First-principles data

[r2SCAN+rVV10] La4Se3S (Cmmm): stiffness matrix element C11 = 124 GPa, stiffness matrix element C12 = 21.4 GPa, stiffness matrix element C13 = 86.1 GPa, stiffness matrix element C22 = 190 GPa, stiffness matrix element C23 = 21.9 GPa, stiffness matrix element C33 = 124 GPa
[r²SCAN] YPd₂Ga₂ (I4/mmm): Y 4d projected DOS at the Fermi level (states/eV per Y atom) = 0.80, Pd 4d projected DOS at the Fermi level (states/eV per Pd atom) = 0.27, Ga 4s projected DOS at the Fermi level (states/eV per Ga atom) = 0.062, Ga 4p projected DOS at the Fermi level (states/eV per Ga atom) = 0.54
[r2SCAN+rVV10] CsRbVSe₃ (C2/m): volume per atom = 34.6 Å³/atom
[r²SCAN] Rh₂SnP (Pmmn): free-carrier plasma energy without interband screening = 4.73 eV, lowest bare plasma energy over all polarisations = 4.17 eV, lowest plasmon energy ħω_pl = 19.49 eV, solar absorptance of an opaque sample = 45 %, daylight transmission at 10 nm thickness = 26 %, hyperbolic bandwidth = 0.00 eV